Calculated properties

Na6AsPO8 (P23) by PBEsol -> cell volume per atom 13.5 Å^3/atom
hexagonal iron monogermanide (P6/mmm), no spin by PBEsol (remark: doubtful) -> density of electronic states g(E) within roughly 0.4 eV on either side of the Fermi level 1.564 states/eV per atom